Compound  Case  Functional  Largest H–Si–O bond angle [degrees]
gaseous SiH3(OH)⁺  doublet, cation of: silanol  ωB97X-D3(BJ)  117